Calculated properties

Calculations on AgAlSnTe4 in I-4 with r2SCAN+rVV10 yield a u_rms of Ag along c at 298 K of 0.153 Å, an rms displacement of Ag perpendicular to c at 298 K of 0.160 Å, a u_rms of Al along c at 298 K of 0.119 Å, an rms displacement of Al perpendicular to c at 298 K of 0.135 Å, a u_rms of Sn along c at 298 K of 0.117 Å and an rms displacement of Sn perpendicular to c at 298 K of 0.119 Å.